| compound | space group | system | theory | remark | surface energy γ [J m-2] |
|---|---|---|---|---|---|
| monoclinic HfO2 | P21/c | (010) surface, 5.2 Å film | LDA | doubtful: it includes the strain energy of another functional's geometry | 3.01 |
| PdS$_2$ (palladium disulfide) | Pbca | (010)-oriented surface, 5.6 Å thick film | PBEsol | - | 0.42 |